Relaxed structures from a DFT study of the Ga vacancy at the As core of the Lomer edge dislocation in GaAs (F-43m)

They can include metastable forms and reference structures, such as a clean host or a free molecule. Learned potentials proposed many of the starting structures, and made any amorphous part.

The defect in the dipole's cell (As280Ga279, charge -3), relaxed in r2SCAN:
559
Lattice="19.9079 -20.1493 -2.0116 19.9108 20.1493 1.9971 0 0 16.0337" pbc="T T T"
Ga 19.944 -18 -0.017
As 22.047 -16.558 -0.011
As 18.149 -16.422 0.016
Ga 24.441 -12.279 -0.008
Ga 20.458 -12.223 -0.004
Ga 16.561 -12.12 0
Ga 12.637 -11.983 -0.011
As 26.516 -10.887 -0.009
As 22.47 -10.794 -0.007
As 10.618 -10.676 -0.006
As 14.641 -10.67 -0.004
As 18.546 -10.731 -0.004
Ga 8.619 -6.676 -0.004
Ga 12.591 -6.673 -0.006
Ga 16.496 -6.557 -0.006
Ga 20.378 -6.464 -0.008
Ga 24.4 -6.456 -0.009
Ga 28.493 -6.368 -0.01
Ga 32.547 -6.37 -0.011
As 10.604 -5.363 -0.005
As 6.711 -5.225 -0.004
As 14.497 -5.22 -0.005
As 18.355 -5.033 -0.007
As 22.327 -5.022 -0.008
As 26.369 -4.972 -0.01
As 34.641 -4.968 -0.013
As 30.511 -4.855 -0.011
Ga 9.377 -1.239 -0.005
Ga 11.815 -1.235 -0.004
Ga 5.511 -0.823 -0.002
Ga 15.671 -0.819 -0.007
Ga 1.457 -0.724 -0.001
Ga 19.686 -0.739 -0.008
Ga 23.718 -0.698 -0.009
Ga 37.1 -0.676 -0.014
Ga 27.863 -0.541 -0.012
As 32.705 -1.948 1.811
Ga 28.865 2.549 1.837
Ga 32.44 2.556 1.817
As 30.632 4.135 1.928
As 19.527 -19.397 1.989
Ga 22.26 -15.137 1.996
Ga 18.325 -15.046 2.024
As 24.35 -13.736 1.995
As 20.357 -13.635 2.008
As 16.504 -13.475 2.017
Ga 22.469 -9.351 1.998
Ga 26.51 -9.394 1.995
Ga 10.61 -9.335 1.996
Ga 14.625 -9.328 2
Ga 18.539 -9.343 2.001
As 8.599 -8.019 2
As 12.618 -8.014 1.999
As 16.577 -7.925 2
As 20.479 -7.886 1.998
As 24.475 -7.922 1.995
As 28.51 -7.885 1.992
Ga 10.6 -4.03 1.999
Ga 6.82 -3.861 2
Ga 14.378 -3.858 1.999
Ga 18.162 -3.619 1.997
Ga 22.144 -3.589 1.996
Ga 26.258 -3.503 1.992
Ga 34.621 -3.483 1.997
Ga 30.623 -3.36 2.027
As 8.773 -2.515 2
As 12.425 -2.512 1.999
As 5.09 -2.218 2.002
As 16.105 -2.212 1.997
As 20.051 -2.147 1.995
As 24.067 -2.121 1.992
As 36.869 -2.111 1.99
As 28.242 -2.034 1.97
Ga 8.174 1.906 2
Ga 13.048 1.91 1.999
Ga 4.045 2.099 2
Ga 17.186 2.099 1.997
Ga 21.212 2.147 1.996
Ga 25.168 2.197 1.98
Ga 36.006 2.357 2.036
As 10.614 3.1 2
As 6.237 3.466 2.001
As 14.995 3.463 1.999
As 19.107 3.581 1.998
As 23.094 3.631 1.995
As 26.856 3.879 1.976
As 34.32 4.031 2.041
Ga 8.605 7.715 2.001
Ga 12.633 7.715 2
Ga 16.708 7.863 1.998
Ga 20.705 7.895 1.996
Ga 24.608 7.989 1.992
Ga 28.53 8.136 1.985
As 10.617 9.234 2.001
As 14.629 9.258 1.999
As 18.688 9.332 1.998
As 22.618 9.386 1.995
As 26.52 9.449 1.993
Ga 24.627 13.58 1.994
Ga 16.706 13.699 1.999
Ga 20.736 13.684 1.997
As 18.78 15.129 1.997
As 22.764 15.106 1.996
Ga 33.091 -0.75 3.908
As 31.814 1.339 3.941
Ga 30.579 5.476 3.918
Ga 19.928 -18.001 3.995
As 22.032 -16.562 3.999
As 18.065 -16.496 3.999
Ga 24.437 -12.282 4
Ga 20.456 -12.225 4.011
Ga 16.558 -12.114 4.016
Ga 12.619 -11.979 4.002
As 26.514 -10.891 3.998
As 22.468 -10.795 4.004
As 10.608 -10.671 4.005
As 14.631 -10.673 4.004
As 18.545 -10.728 4.01
Ga 8.618 -6.676 4.003
Ga 12.589 -6.672 4.003
Ga 16.495 -6.555 4.003
Ga 20.378 -6.461 4
Ga 24.395 -6.46 4
Ga 28.473 -6.398 4.008
Ga 32.558 -6.394 4.007
As 10.602 -5.362 4.004
As 6.711 -5.225 4.004
As 14.495 -5.22 4.003
As 18.355 -5.032 4.001
As 22.328 -5.022 4
As 26.367 -4.979 3.994
As 34.657 -4.988 3.988
As 30.501 -4.899 4.002
Ga 9.386 -1.239 4.003
Ga 11.823 -1.236 4.004
Ga 5.528 -0.824 4.005
Ga 15.68 -0.819 4.001
Ga 1.503 -0.74 4.003
Ga 19.706 -0.739 3.999
Ga 23.76 -0.697 3.992
Ga 37.254 -0.672 3.972
Ga 27.883 -0.637 3.97
As 7.734 0.525 4.004
As 13.478 0.527 4.002
As 3.657 0.695 4.004
As 17.559 0.693 4.001
As 21.602 0.743 3.999
As 25.655 0.809 3.991
As 35.385 0.855 3.952
As 29.325 1.344 3.958
Ga 10.617 4.628 4.004
Ga 6.403 4.909 4.006
Ga 14.834 4.907 4.003
Ga 18.894 5.005 4.001
Ga 22.87 5.043 3.996
Ga 26.72 5.261 3.968
Ga 34.396 5.361 4.029
As 8.583 6.206 4.005
As 12.653 6.205 4.003
As 16.8 6.406 4.002
As 20.827 6.47 4
As 24.699 6.604 3.99
As 28.572 6.778 3.971
As 32.527 6.845 3.997
Ga 10.616 10.743 4.007
Ga 14.628 10.754 4.004
Ga 18.671 10.783 4.001
Ga 22.603 10.784 3.998
Ga 26.516 10.798 3.996
As 16.662 12.218 3.999
As 20.658 12.248 3.998
As 24.562 12.205 3.998
As 12.62 12.262 4.003
Ga 22.939 16.527 3.997
Ga 18.921 16.59 3.987
As 21.045 18.002 3.997
As 19.527 -19.401 6.005
Ga 18.287 -15.09 6.004
Ga 22.25 -15.14 6.003
As 20.329 -13.66 6.004
As 24.342 -13.74 6.002
As 16.476 -13.506 6.006
Ga 26.505 -9.405 6.006
Ga 10.602 -9.331 6.008
Ga 14.619 -9.329 6.006
Ga 18.542 -9.333 6.006
Ga 22.47 -9.349 6.004
As 8.594 -8.016 6.009
As 12.614 -8.013 6.007
As 16.573 -7.925 6.006
As 20.483 -7.881 6.005
As 24.477 -7.923 6.004
As 28.507 -7.902 6.006
Ga 10.605 -4.03 6.008
Ga 6.829 -3.863 6.009
Ga 14.382 -3.858 6.007
Ga 18.167 -3.618 6.005
Ga 22.151 -3.588 6.003
Ga 26.251 -3.522 5.998
Ga 34.79 -3.537 5.992
Ga 30.535 -3.4 6
As 8.779 -2.514 6.008
As 12.43 -2.513 6.008
As 5.101 -2.218 6.01
As 16.11 -2.212 6.006
As 20.058 -2.146 6.004
As 24.079 -2.117 6.001
As 36.952 -2.108 5.986
As 28.249 -2.033 5.997
As 32.799 -2.042 6.007
Ga 8.171 1.905 6.009
Ga 13.049 1.909 6.006
Ga 4.036 2.096 6.01
Ga 17.189 2.097 6.005
Ga 21.211 2.142 6.003
Ga 25.158 2.189 5.994
Ga 35.908 2.196 5.966
Ga 28.823 2.655 5.971
Ga 32.274 2.654 5.964
As 10.613 3.099 6.008
As 6.231 3.463 6.009
As 14.997 3.462 6.007
As 19.109 3.58 6.005
As 23.09 3.63 6.003
As 26.798 3.917 5.996
As 34.284 3.943 6
As 30.548 4.264 5.986
Ga 8.602 7.711 6.01
Ga 12.634 7.711 6.009
Ga 16.711 7.86 6.006
Ga 20.707 7.893 6.004
Ga 24.611 7.985 5.994
Ga 28.535 8.122 5.979
As 10.616 9.229 6.008
As 14.631 9.254 6.006
As 18.69 9.331 6.005
As 22.621 9.383 6
As 26.526 9.439 5.993
Ga 24.63 13.576 6.003
Ga 16.728 13.685 6.004
Ga 20.742 13.683 5.999
As 18.788 15.134 5.993
As 22.769 15.105 6.002
Ga 19.928 -18.001 8.013
As 22.033 -16.562 8.008
As 18.065 -16.496 8.009
Ga 24.433 -12.288 8.006
Ga 20.454 -12.226 7.997
Ga 16.558 -12.114 7.995
Ga 12.619 -11.98 8.012
As 26.51 -10.9 8.006
As 22.466 -10.798 8.002
As 10.608 -10.671 8.012
As 14.631 -10.674 8.009
As 18.544 -10.729 8.001
Ga 8.621 -6.677 8.015
Ga 12.591 -6.673 8.011
Ga 16.497 -6.555 8.01
Ga 20.38 -6.46 8.009
Ga 24.396 -6.462 8.008
Ga 28.474 -6.398 8.006
Ga 32.574 -6.399 8.005
As 10.605 -5.363 8.012
As 6.715 -5.225 8.014
As 14.497 -5.22 8.011
As 18.357 -5.031 8.009
As 22.332 -5.019 8.009
As 26.372 -4.977 8.007
As 34.68 -4.988 8.005
As 30.52 -4.886 8.006
Ga 9.387 -1.239 8.012
Ga 11.825 -1.236 8.013
Ga 5.53 -0.825 8.015
Ga 15.682 -0.82 8.01
Ga 1.508 -0.742 8.015
Ga 19.708 -0.74 8.01
Ga 23.758 -0.701 8.008
Ga 37.278 -0.701 8.003
Ga 27.863 -0.636 8.007
Ga 33.203 -0.641 8.006
As 7.735 0.524 8.014
As 13.48 0.527 8.011
As 3.657 0.693 8.015
As 17.561 0.693 8.009
As 21.603 0.743 8.009
As 25.65 0.812 8.008
As 35.407 0.835 8.002
As 29.304 1.346 8.006
As 31.788 1.352 8.005
Ga 10.615 4.625 8.012
Ga 6.397 4.905 8.014
Ga 14.835 4.905 8.011
Ga 18.894 5.003 8.01
Ga 22.867 5.042 8.009
Ga 26.701 5.281 8.007
Ga 34.373 5.301 8.005
Ga 30.545 5.547 8.006
As 8.579 6.202 8.012
As 12.653 6.201 8.011
As 16.801 6.404 8.01
As 20.825 6.47 8.009
As 24.684 6.617 8.008
As 28.536 6.817 8.006
As 32.537 6.838 8.004
Ga 10.616 10.731 8.016
Ga 14.638 10.743 8.013
Ga 18.679 10.778 8.01
Ga 22.608 10.781 8.006
Ga 26.524 10.782 8.006
As 12.626 12.247 8.016
As 16.67 12.212 8.008
As 20.664 12.248 8.005
As 24.571 12.196 8.006
Ga 22.956 16.521 8.007
Ga 18.969 16.562 8.004
As 21.068 17.999 8.006
As 19.527 -19.397 10.02
Ga 22.259 -15.138 10.012
Ga 18.325 -15.045 9.984
As 24.349 -13.738 10.012
As 20.357 -13.636 10
As 16.504 -13.475 9.994
Ga 22.467 -9.354 10.008
Ga 26.504 -9.405 10.006
Ga 10.611 -9.335 10.02
Ga 14.625 -9.329 10.013
Ga 18.539 -9.344 10.009
As 8.6 -8.019 10.019
As 12.619 -8.014 10.015
As 16.577 -7.925 10.012
As 20.479 -7.887 10.01
As 24.474 -7.926 10.01
As 28.506 -7.901 10.007
Ga 10.605 -4.03 10.017
Ga 6.828 -3.863 10.018
Ga 14.382 -3.858 10.016
Ga 18.167 -3.619 10.014
Ga 22.151 -3.588 10.014
Ga 26.251 -3.522 10.016
Ga 34.79 -3.536 10.017
Ga 30.535 -3.4 10.014
As 8.779 -2.514 10.017
As 12.43 -2.513 10.017
As 5.1 -2.217 10.02
As 16.11 -2.212 10.015
As 20.058 -2.146 10.014
As 24.079 -2.117 10.016
As 36.952 -2.108 10.02
As 28.249 -2.033 10.017
As 32.799 -2.041 10.005
Ga 8.171 1.905 10.019
Ga 13.05 1.909 10.015
Ga 4.036 2.096 10.021
Ga 17.189 2.097 10.014
Ga 21.211 2.142 10.015
Ga 25.158 2.189 10.023
Ga 35.908 2.196 10.038
Ga 28.823 2.655 10.041
Ga 32.274 2.653 10.048
As 10.613 3.098 10.017
As 6.23 3.463 10.018
As 14.997 3.461 10.016
As 19.109 3.58 10.014
As 23.089 3.63 10.015
As 26.798 3.917 10.017
As 34.284 3.943 10.009
As 30.548 4.264 10.025
Ga 8.601 7.706 10.017
Ga 12.635 7.706 10.016
Ga 16.714 7.858 10.015
Ga 20.708 7.893 10.014
Ga 24.61 7.987 10.02
Ga 28.535 8.123 10.033
As 10.616 9.221 10.017
As 14.633 9.249 10.016
As 18.692 9.33 10.015
As 22.62 9.386 10.015
As 26.526 9.441 10.02
Ga 24.635 13.574 10.009
Ga 16.746 13.673 10.015
Ga 20.752 13.674 10.013
As 18.802 15.125 10.014
As 22.775 15.102 10.011
Ga 19.944 -18.001 12.026
As 22.047 -16.559 12.018
As 18.15 -16.421 11.993
Ga 24.439 -12.281 12.015
Ga 20.458 -12.224 12.012
Ga 16.561 -12.12 12.012
Ga 12.637 -11.983 12.025
As 26.516 -10.889 12.016
As 22.47 -10.795 12.014
As 10.618 -10.676 12.023
As 14.641 -10.67 12.017
As 18.546 -10.731 12.014
Ga 8.62 -6.676 12.023
Ga 12.592 -6.673 12.02
Ga 16.497 -6.558 12.018
Ga 20.377 -6.466 12.015
Ga 24.394 -6.462 12.014
Ga 28.473 -6.398 12.005
Ga 32.557 -6.393 12.003
As 10.605 -5.363 12.021
As 6.713 -5.225 12.022
As 14.497 -5.22 12.02
As 18.356 -5.033 12.017
As 22.326 -5.025 12.016
As 26.366 -4.98 12.019
As 34.657 -4.988 12.021
As 30.501 -4.898 12.011
Ga 9.386 -1.239 12.021
Ga 11.823 -1.236 12.021
Ga 5.528 -0.824 12.024
Ga 15.68 -0.82 12.019
Ga 1.503 -0.74 12.028
Ga 19.705 -0.739 12.02
Ga 23.76 -0.697 12.024
Ga 37.253 -0.671 12.033
Ga 27.884 -0.637 12.044
As 7.734 0.525 12.024
As 13.478 0.526 12.02
As 3.657 0.695 12.027
As 17.559 0.693 12.018
As 21.601 0.743 12.019
As 25.655 0.809 12.025
Ga 10.617 4.625 12.021
Ga 6.401 4.906 12.023
Ga 14.835 4.905 12.02
Ga 18.895 5.004 12.019
Ga 22.87 5.044 12.021
Ga 26.72 5.263 12.044
Ga 34.396 5.36 11.98
As 8.582 6.202 12.023
As 12.654 6.202 12.021
As 16.802 6.404 12.02
As 20.827 6.471 12.018
As 24.699 6.606 12.024
As 28.573 6.779 12.041
As 32.527 6.845 12.012
Ga 10.615 10.731 12.018
Ga 14.637 10.744 12.019
Ga 18.678 10.779 12.02
Ga 22.604 10.785 12.019
Ga 26.516 10.798 12.019
As 12.625 12.247 12.018
As 16.669 12.213 12.023
As 24.563 12.206 12.017
As 20.66 12.251 12.022
Ga 22.956 16.521 12.017
Ga 18.969 16.562 12.024
As 21.068 17.999 12.019
Ga 33.096 -0.746 12.104
As 35.386 0.856 12.053
As 29.325 1.345 12.054
As 31.814 1.341 12.071
Ga 30.58 5.476 12.093
As 19.458 -19.392 14.021
Ga 22.267 -15.134 14.021
Ga 18.326 -15.042 14.021
As 24.355 -13.733 14.02
As 20.361 -13.635 14.021
As 16.503 -13.478 14.023
Ga 22.47 -9.352 14.02
Ga 26.511 -9.393 14.02
Ga 10.612 -9.334 14.025
Ga 14.628 -9.33 14.023
Ga 18.54 -9.344 14.022
As 8.6 -8.018 14.026
As 12.621 -8.014 14.024
As 16.578 -7.925 14.023
As 20.48 -7.887 14.021
As 24.476 -7.922 14.02
As 28.511 -7.884 14.022
Ga 10.601 -4.029 14.025
Ga 6.821 -3.861 14.027
Ga 14.378 -3.858 14.024
Ga 18.162 -3.62 14.022
Ga 22.143 -3.591 14.019
Ga 26.258 -3.504 14.021
Ga 34.62 -3.481 14.011
Ga 30.628 -3.356 13.985
As 8.774 -2.515 14.024
As 12.426 -2.513 14.027
As 5.09 -2.218 14.027
As 16.106 -2.213 14.023
As 20.05 -2.147 14.023
As 24.066 -2.122 14.024
As 36.869 -2.111 14.016
As 28.242 -2.035 14.042
Ga 8.173 1.905 14.028
Ga 13.048 1.91 14.024
Ga 4.045 2.099 14.031
Ga 17.187 2.099 14.022
Ga 21.212 2.147 14.022
Ga 25.167 2.198 14.035
Ga 36.009 2.358 13.968
As 10.614 3.099 14.026
As 6.237 3.465 14.028
As 14.995 3.462 14.024
As 19.108 3.581 14.023
As 23.094 3.631 14.022
As 26.855 3.88 14.037
As 34.322 4.03 13.967
Ga 8.603 7.712 14.025
Ga 12.634 7.711 14.025
Ga 16.711 7.86 14.024
Ga 20.706 7.894 14.023
Ga 24.608 7.99 14.023
Ga 28.53 8.136 14.028
As 10.617 9.229 14.026
As 14.63 9.255 14.026
As 18.689 9.332 14.025
As 22.618 9.386 14.022
As 26.52 9.449 14.021
Ga 24.629 13.581 14.022
Ga 16.728 13.685 14.027
Ga 20.741 13.684 14.028
As 18.788 15.135 14.035
As 22.767 15.108 14.024
As 30.632 4.136 14.084
As 32.709 -1.943 14.203
Ga 28.864 2.55 14.173
Ga 32.44 2.56 14.196
As 7.724 0.524 16.031
As 13.472 0.527 16.028
As 3.637 0.697 16.033
As 17.547 0.694 16.026
As 21.575 0.743 16.025
As 25.599 0.792 16.024
As 32.856 0.956 16.021
As 29.563 1.145 16.021
As 35.453 1.144 16.017
Ga 10.618 4.628 16.03
Ga 6.406 4.91 16.031
Ga 14.834 4.907 16.028
Ga 18.893 5.005 16.027
Ga 22.869 5.044 16.026
Ga 26.709 5.265 16.024
Ga 34.414 5.323 16.02
Ga 30.57 5.516 16.023
As 8.585 6.207 16.031
As 12.653 6.205 16.03
As 16.8 6.406 16.028
As 20.825 6.47 16.027
As 24.693 6.61 16.024
As 28.556 6.793 16.023
As 32.551 6.836 16.021
Ga 10.616 10.743 16.028
Ga 14.628 10.755 16.028
Ga 18.671 10.784 16.029
Ga 22.603 10.785 16.026
Ga 26.516 10.799 16.024
As 16.662 12.219 16.032
As 20.658 12.248 16.028
As 24.562 12.206 16.025
As 12.62 12.263 16.03
Ga 22.938 16.529 16.029
Ga 18.921 16.59 16.041
As 21.044 18.004 16.029
